Q: What does r2SCAN+SOC give for the (100) surface of SrZnBiSb (space group I4/mmm) (11.2 Å film) (remark: doubtful: it includes the strain energy of another functional's geometry)?
A: The γ_surf is 0.55 J/m².

Q: What does r2SCAN+D3(BJ) give for the (1 1 0) surface of monoclinic HfO2 (space group #14) (7.2 Å thick film)?
A: The γ_surf is 1.76 J/m².

Task: estimate the GGA-PBEsol result for the (1 0 0) surface of NpOs2Si2 (space group #139) (6.2 Å thick film).
Answer: total magnetic moment per atom 0.78 μ_B/atom

Task: estimate the r2SCAN+D3(BJ) result for a sheet of NpO2F2 (space group R-3m) (2 layers).
Answer: highest spin magnetic moment among all atomic sites 0.750 μB

Task: estimate the r²SCAN result for a neutral Pt monovacancy in Pt2Ge (space group #139) (germanium-rich, 24 atoms/cell).
Answer: E_form 0.57 eV

Q: What does r²SCAN give for the (0 1 0) surface of Ag3O4 (space group #14) (13.8 Å thick film)?
A: The calculated energy band gap is 0.00 eV.

Task: estimate the GGA-PBEsol result for Ta3VW4 (space group P4/mmm).
Answer: bulk elastic modulus 262 GPa

Q: What does optB88-vdW give for a neutral Zn-on-Y antisite in YNi2Zn3 (space group P6/mmm) (36-atom cell, from the pure elements) (remark: doubtful: it includes the strain energy of another functional's geometry)?
A: The E_form is 2.41 eV.